Computed values

4H-silicon carbide (No. 186), magnesium replacing silicon adjacent to gallium replacing silicon, 4H polytype, charge -1, Cs symmetry, local vibrational mode: the highest of 3, mostly of atoms other than the defect's Mg, in a phonon gap by r²SCAN (remark: its lab check passed, but had no case like this; the ground state's spin is unsure) -> harmonic vibrational wavenumber 705 cm-1, harmonic frequency with ²⁶Mg replacing ²⁴Mg at the defect's Mg site 704 cm-1, ω<sub>harm</sub> (one ¹²C → ¹³C, 2.05 Å from defect Mg) 691 cm-1
amorphous InGaZnO<sub>4</sub> with a surface OH density of 6.9 nm⁻², gain peak (mostly the umbrella of CH3 bonded to C) in the infrared difference spectrum (after less before, reacting groups only, field normal to the surface, 20 cm-1 line width) of the step O-H* + ZnEt2 → O-ZnEt* + C2H6, supercell cross-section 1.2 nm² by r2SCAN+rVV10 (remark: such values missed their lab check in r2SCAN+rVV10; one small patch, and a learned potential made the glass; noisy force constants; the product may have lower forms) -> ω<sub>harm</sub> 1392 cm-1
clean Si(111)-2×2 with adatoms, band of the scissor of AsH2 bonded to Si (one mode per cell) at the reacting site after the step AsH3(g) → AsH2* + H* (at an adatom and the nearest rest atom (bare Si and bare Si)), 1.5 nm² cell by rev-vdW-DF2 (remark: the product may have lower forms) -> ω<sub>harm</sub> 942 cm-1
pristine Mo(110), band of the in-plane vibration of H bonded to three Mo (the highest in wavenumber of 3 such; one mode per cell) at the reacting site after the step SiH3* → SiH2* + H* (earlier: SiH4 dissociates at its bond to H), supercell cross-section 1.1 nm² by rev-vdW-DF2 (remark: such values missed their lab check in r2SCAN+rVV10; the product may have lower forms) -> ω<sub>harm</sub> 888 cm-1
cubic scandium(III) oxide (No. 206), scandium vacancy defect adjacent to nitrogen replacing oxygen, charge 0, C1 symmetry, local vibrational mode: the only one, mainly a stretch of O-N by RPBE at r2SCAN's lattice (remark: its lab check passed, but had no case like this) -> harmonic vibrational wavenumber 1425 cm-1
bare W(110), band of the bend of CH bonded to two C and Ru (mixed with the C-C stretch of CH bonded to two C and Ru; the highest in wavenumber of 6 such; 2 modes per cell) at the reacting site after the step RuCp2 → Ru(C5H5)* + C5H5*, 1.1 nm² cell by r2SCAN+rVV10 (remark: such values missed their lab check in r2SCAN+rVV10; the product may have lower forms) -> intensity-weighted ⟨ν̃_harm⟩ 1446 cm-1, harmonic frequency with H replaced by D 1330 cm-1
β-Si3N4(0001) with 6.0 NH2 and 6.0 NH per nm², band of the bend of NH bonded to two Si (the higher in wavenumber of 2 such; one mode per cell) at the reacting site after the step Ru(chd)(CO)3 → Ru(chd)(CO)2* + CO (chd = 1,3-cyclohexadiene), 1.5 nm² cell by r2SCAN+rVV10 (remark: such values missed their lab check in r2SCAN+rVV10; the product may have lower forms) -> ω<sub>harm</sub> 1194 cm-1
pristine Ir(111), band of the rock of CH3 bonded to N (the 3rd highest in wavenumber of 3 such; one mode per cell) at the reacting site before the step NMe2* + H* → HNMe2 (earlier: HNMe2 dissociates at a bond to H), supercell cross-section 1.0 nm² by r2SCAN+rVV10 (remark: such values missed their lab check in r2SCAN+rVV10) -> ω<sub>harm</sub> 1073 cm-1, harmonic frequency with H replaced by D 827 cm-1